Calculated properties

We ran HSE on La6BiAs5 [C2/m] and found that its calculated band gap including spin-orbit coupling is 0.00 eV.

We ran r²SCAN on Ti2AuAl [P4/mmm] and found that its calculated band gap including spin-orbit coupling is 0.00 eV.

We ran HSE on Pt₂SbTe₂ [P6₃/mmc, hexagonal] and found that its calculated band gap including spin-orbit coupling is 0.00 eV.

Experimentally, SrPt2Sb2 (phase not stated) has a band gap of 0 eV (a metal, no gap). When SrPt₂Sb₂ [P2₁/m, monoclinic] is calculated with r²SCAN, the calculated band gap including spin-orbit coupling is 0.00 eV.

We ran r²SCAN on MgCo2Sn4 [R-3m] and found that its calculated band gap including spin-orbit coupling is 0.00 eV.

When CrSn₂ [Fddd, orthorhombic] is calculated with r²SCAN, the calculated band gap including spin-orbit coupling is 0.00 eV.

When Fe3SnV2(PO4)6 [P1] is calculated with r²SCAN+U, the calculated band gap including spin-orbit coupling is 0.00 eV.

We ran r²SCAN on TaMnRuRh [F4̄3m, cubic] and found that its calculated band gap including spin-orbit coupling is 0.00 eV.

We ran r²SCAN on Ba₂Ir₃PtSb₄ [P4̄m2, tetragonal] and found that its calculated band gap including spin-orbit coupling is 0.00 eV.

When La₂Ni₄RhSb₃ [P4̄m2, tetragonal] is calculated with r²SCAN, the calculated band gap including spin-orbit coupling is 0.00 eV.

When Tl₄SrZn₃F₁₂ [Im3̄m, cubic] is calculated with HSE, the calculated band gap including spin-orbit coupling is 5.08 eV.

When NbRhAuZn [P4mm] is calculated with r²SCAN, the calculated band gap including spin-orbit coupling is 0.00 eV.

We ran r²SCAN on NiCu2Au4 [I4/mmm] and found that its calculated band gap including spin-orbit coupling is 0.00 eV.

When TaCrB [Pnma, orthorhombic] is calculated with r²SCAN, the calculated band gap including spin-orbit coupling is 0.00 eV.

We ran r²SCAN on Mg₂Ag₂Au₃ [C2/m, monoclinic] and found that its calculated band gap including spin-orbit coupling is 0.00 eV.

When Ba2GaSnS5 [Cmc21] is calculated with HSE, the calculated band gap including spin-orbit coupling is 0.00 eV.